{"formula": "CGeSi", "sg": "P-3m1", "xc": "HSE06 hybrid DFT", "formation energy [eV atom⁻¹]": 1.34}
{"formula": "Pb3Cd3SeTe5", "sg": "Cm", "xc": "N12", "remark": "doubtful: it includes the strain energy of another functional's geometry", "formation energy [eV atom⁻¹]": -0.26}
{"formula": "Mo2Co3Al", "sg": "P63/mmc", "xc": "PET-OMat-S (machine-learned potential)", "formation energy [eV atom⁻¹]": -0.17}
{"formula": "MnNbCo4 intermetallic", "sg": "F-43m", "xc": "MACE-MPA-0 (machine-learned potential)", "formation energy [eV atom⁻¹]": -0.10}
{"formula": "Nb3Co4Ge4 (niobium cobalt germanide)", "sg": "Immm", "xc": "r2SCAN meta-GGA", "formation energy [eV atom⁻¹]": -0.31}
{"formula": "CuBiSeTe", "sg": "R-3m", "xc": "r2SCAN+D3(BJ)", "formation energy [eV atom⁻¹]": -0.20}
{"formula": "Ga5Al2P3Sb4", "sg": "R3m", "xc": "SOGGA", "formation energy [eV atom⁻¹]": -0.14}
{"formula": "Pd2Fe3Co2 intermetallic", "sg": "Imm2", "xc": "HSE06 hybrid DFT", "remark": "doubtful: it includes the strain energy of another functional's geometry", "formation energy [eV atom⁻¹]": -0.20}
{"formula": "Cu2MoSe4 (copper molybdenum selenide)", "sg": "Aem2", "xc": "rev-vdW-DF2", "remark": "doubtful: it relaxed to a cell whose proportions differ from the given one's by over 8%", "formation energy [eV atom⁻¹]": -0.10}
{"formula": "RbSbSeTe", "sg": "R3m", "xc": "HSE06 hybrid DFT", "formation energy [eV atom⁻¹]": -0.63}
{"formula": "Ta5Nb4 intermetallic", "sg": "Fmmm", "xc": "optB88-vdW", "remark": "doubtful: it includes the strain energy of another functional's geometry", "formation energy [eV atom⁻¹]": 0.00}
{"formula": "Pb4HgSe2Te3", "sg": "I4mm", "xc": "r2SCAN+rVV10", "formation energy [eV atom⁻¹]": -0.43}